First-principles data

Crystal  Case  Method  Remark  Result
rearranged NH<sub>2</sub>- and NH-terminated amorphous Si<sub>3</sub>N<sub>4</sub> surface in which 3.4 NH<sub>2</sub> groups per nm² have been replaced by fluorine  in-plane supercell area: 1.16 nm2  r2SCAN+rVV10  one patch of a glass that a learned potential made  Q<sub>Bader</sub> (mean) of added F bound to 1 Si -0.87 e; d_F-Si (avg.), added F bound to 1 Si 1.588 Å
initially bare amorphous HfO2, after adsorbing 0.8 HF per nm²  1.20 nm² cell  r2SCAN+rVV10  one patch of a glass that a learned potential made  Q<sub>Bader</sub> (mean) of added H bound to 1 O 0.60 e; d_H-O (avg.), added H bound to 1 O 0.961 Å
initially clean Si(111)-(2×2) adatom–rest-atom surface after adsorption of 5.2 H atoms per nm²  in-plane supercell area: 1.53 nm2  r2SCAN+rVV10  a rebuilt layer, which a real surface needn't reach  Q<sub>Bader</sub> (mean) of added H bound to 1 Si -0.66 e; d_H-Si (avg.), added H bound to 1 Si 1.496 Å
silanol-terminated α-cristobalite SiO<sub>2</sub>(101) (4.9 single silanols/nm²) with 0.6 OH/nm² replaced by F  in-plane supercell area: 1.63 nm2  r2SCAN+rVV10  -  Q<sub>Bader</sub> (mean) of added F bound to 1 Si -0.87 e; d_F-Si (avg.), added F bound to 1 Si 1.581 Å
amorphous Al<sub>2</sub>O<sub>3</sub> with 5.4 HCl nm⁻² adsorbed on the clean surface  in-plane supercell area: 1.11 nm2  r2SCAN+rVV10  a rebuilt layer, which a real surface needn't reach; one patch of a glass that a learned potential made  Q<sub>Bader</sub> (mean) of added Cl bound to 1 Al -0.81 e; d_Cl-Al (avg.), added Cl bound to 1 Al 2.157 Å